Computed values

compound & symmetry & functional & remark & highest Γ-point phonon frequency [1/cm] \\
\hline
Sr3Ga3Ge2NbO14 & P321 & r²SCAN & without LO-TO splitting & 829 \\
CuIrSiS4 & Imma & r²SCAN & without LO-TO splitting & 464 \\
CuGaSnS4 & I-4 & r²SCAN & without LO-TO splitting & 351 \\
B19 MoIr & - & r²SCAN & without LO-TO splitting & 221 \\
SrPtCl6 & R-3m & r²SCAN+rVV10 & has imaginary modes; without LO-TO splitting & 365 \\
BaAgBi & P6_3/mmc & r²SCAN+rVV10 & without LO-TO splitting & 128 \\
LiCoAs & P4/nmm & r²SCAN & without LO-TO splitting & 346 \\
KBiTe2 & R-3m & r²SCAN+rVV10 & without LO-TO splitting & 133 \\
orthorhombic CsPbBr3 & Pnma & r²SCAN+rVV10 & without LO-TO splitting & 151 \\
CsCrF4 & P-62m & r²SCAN+U & without LO-TO splitting & 618 \\
AuF3 & R-3c & r²SCAN & without LO-TO splitting & 518 \\
Ho2Ru2O7 & Fd-3m & PBEsol+U & without LO-TO splitting & 720 \\